Task: estimate the r²SCAN result for YBa3B9O18 [No. 176].
Answer: Pugh's ratio B/G 1.87, compressional wave velocity 5.04 km/s, transverse wave speed c_T 2.82 km/s, average speed of sound 3.14 km/s, T_D 405 K and κ_min 1.1 W m-1 K-1

Q: What does r2SCAN+rVV10 give for C10H16N4Se3 [No. 4]?
A: The average electron effective mass is 4.30 m_e.

Task: estimate the r²SCAN result for MgRhIrO6 [P-31c].
Answer: magnetic moment 0.29 μB/atom

Q: What does HSE give for Cr3MnCs2F12 [No. 166]?
A: The calculated energy gap for one spin direction is 5.74 eV.